Calculated properties

amorphous In-Ga-O with In:Ga = 1:5, Ga atom (bonded to 4 O; 4.00 Å from the defect) at an O vacancy (charge +2; the missing O was bonded to 1 In and 2 Ga; nearest metals Ga at 2.1 Å, Ga at 2.3 Å, In at 2.4 Å, Ga at 3.1 Å and Ga at 3.2 Å) | r2SCAN meta-GGA (remark: not checked against measurements; a learned potential made the glass; includes a lasting rearrangement of the glass; without the cell's charged background, about 0.2 eV higher per unit of positive charge; with the core hole its sign may differ) | initial-state Ga 1s binding-energy shift (relative to its element's mean in the defect-free film): 0.07 eV | initial-state Ga 1s binding-energy shift (relative to the same atom without the defect): -0.09 eV
amorphous Ga-Zn-O with Ga:Zn = 2:1, Ga atom (bonded to 4 O; 2.35 Å from the defect) at interstitial H (charge +1; as a hydroxyl; nearest metals Ga at 2.3 Å, Ga at 2.5 Å, Ga at 2.5 Å, Ga at 2.7 Å and Zn at 2.8 Å) | r2SCAN meta-GGA (remark: not checked against measurements; a learned potential made the glass; includes a lasting rearrangement of the glass; without the cell's charged background, about 0.2 eV higher per unit of positive charge; with the core hole its sign may differ) | initial-state Ga 1s binding-energy shift (relative to its element's mean in the defect-free film): 0.11 eV | initial-state Ga 1s binding-energy shift (relative to the same atom without the defect): 0.21 eV
amorphous Ga-Zn-O with Ga:Zn = 5:1, Ga atom (bonded to 5 O; 3.21 Å from the defect) at an O vacancy (charge +2; the missing O was bonded to 2 Ga and 1 Zn; nearest metals Zn at 2.1 Å, Ga at 2.4 Å, Ga at 2.6 Å, Ga at 2.9 Å and Ga at 3.2 Å) | r2SCAN meta-GGA (remark: not checked against measurements; a learned potential made the glass; without the cell's charged background, about 0.2 eV higher per unit of positive charge; with the core hole its sign may differ) | initial-state Ga 1s binding-energy shift (relative to its element's mean in the defect-free film): -0.26 eV | initial-state Ga 1s binding-energy shift (relative to the same atom without the defect): 0.04 eV